First-principles data

crystal, symmetry, system, method, remark, result
PrFeSiGe, Amm2, "-3% uniaxial strain along [001], other dimensions held", DFT (PBEsol), -, N(E) within ~0.2 eV of EF 1.736 states/eV per atom; DOS spin polarization near EF 70.14 %; maximum spin magnetic moment on a single atom 1.943 μ_B; strain energy Es 9.676 meV atom⁻¹; longitudinal stress in uniaxial tension (+) or compression (−) -6.389 GPa
Nb5Cd2, I4/mmm, -, r²SCAN-L, -, N(E) within ~0.2 eV of EF 0.866 states/eV per atom
Sr5Ag, P4/mmm, -2% biaxial strain in the (100) plane, HISS, -, N(E) within ~0.2 eV of EF 0.885 states/eV per atom; strain energy Es 3.848 meV atom⁻¹; average in-plane stress (tensile positive) -0.696 GPa
SrNi3O4, Cmmm, on the lattice of SrCu3O4, WC, -, N(E) within ~0.2 eV of EF 0.703 states/eV per atom; DOS spin polarization near EF -69.30 %; maximum spin magnetic moment on a single atom 0.989 μ_B
Sr2LaWO6, C2/m, -1% biaxial strain in the (001) plane, AM05, -, N(E) within ~0.2 eV of EF 0.408 states/eV per atom
HfZr, P-6m2, -, DFT (PBEsol), -, N(E) within ~0.2 eV of EF 0.977 states/eV per atom; average Fermi velocity 2.986 10⁵ m/s
Al2Co7Ni, P3m1, at 20 GPa, DFT (PBEsol), -, N(E) within ~0.2 eV of EF 0.978 states/eV per atom; DOS spin polarization near EF -34.22 %; maximum spin magnetic moment on a single atom 1.553 μ_B
Ba4Mg3Zn, P4/mmm, -, DFT (r2SCAN), -, N(E) within ~0.2 eV of EF 0.812 states/eV per atom; GH 11.77 GPa; Hill-averaged Young's modulus 28.94 GPa; elastic modulus C11 27.62 GPa; elastic modulus C12 11.11 GPa; elastic modulus C13 14.37 GPa
WGaCl6, F-43m, -, DFT (PBEsol), -, N(E) within ~0.2 eV of EF 0.867 states/eV per atom
RuNi4Al5, P4/mmm, -0.75% uniaxial strain along [001], DFT (LDA), -, N(E) within ~0.2 eV of EF 0.473 states/eV per atom
SrNi2GaAl, I-4m2, -, BLYP, -, N(E) within ~0.2 eV of EF 0.636 states/eV per atom
Ti3In5, Pmmm, -, DFT (r2SCAN), -, N(E) within ~0.2 eV of EF 0.526 states/eV per atom
Ba2IrPdO6, Fm-3m, on the lattice of Ba2IrNiO6, vdW-DF, -, N(E) within ~0.2 eV of EF 1.352 states/eV per atom
WNiP, P-62m, -, hybrid DFT (HSE06), -, N(E) within ~0.2 eV of EF 0.558 states/eV per atom
Nb2Cu3, P4/nmm, -, MS-PBEl, -, N(E) within ~0.2 eV of EF 0.787 states/eV per atom
SrAuSi2, Cmcm, on the lattice of SrPdSi2, DFT (PBEsol), -, N(E) within ~0.2 eV of EF 0.352 states/eV per atom
La2PBr2, P-3m1, -, SG4, -, N(E) within ~0.2 eV of EF 0.354 states/eV per atom
VFeCoNi, Pmmm, -, DFT (PBEsol), doubtful, "N(E) within ~0.2 eV of EF 0.564 states/eV per atom; average Fermi velocity 2.984 10⁵ m/s; DOS spin polarization near EF -53.29 %; maximum spin magnetic moment on a single atom 1.725 μ_B; magnetocrystalline anisotropy energy (MAE, easy axis positive) -0.011 meV atom⁻¹; magnetocrystalline anisotropy energy density (positive for an easy axis) -0.167 MJ/m³"
Zr3Pd4In2, P-3m1, -, DFT (LDA), -, N(E) within ~0.2 eV of EF 0.554 states/eV per atom
VMoPd8, P4/m, -, BLYP, -, N(E) within ~0.2 eV of EF 0.898 states/eV per atom
VIr, P4/mmm, on the lattice of VCu, DFT (PBEsol), -, N(E) within ~0.2 eV of EF 1.157 states/eV per atom; average Fermi velocity 4.851 10⁵ m/s; GH 134.5 GPa; Hill-averaged Young's modulus 368.9 GPa; elastic modulus C11 1061 GPa; elastic modulus C12 237.5 GPa
Sc2ZrNiCu2Al3, Amm2, -, r²SCAN+rVV10, -, N(E) within ~0.2 eV of EF 0.497 states/eV per atom
Fe5Pt4Mn, P4/mmm, -, DFT (r2SCAN), -, N(E) within ~0.2 eV of EF 0.602 states/eV per atom; DOS spin polarization near EF -51.89 %; GH 83.41 GPa; Hill-averaged Young's modulus 218.1 GPa; elastic modulus C11 366.4 GPa; elastic modulus C12 77.10 GPa
LuAu2, P6/mmm, -, DFT (PBEsol), -, N(E) within ~0.2 eV of EF 0.621 states/eV per atom; average Fermi velocity 5.925 10⁵ m/s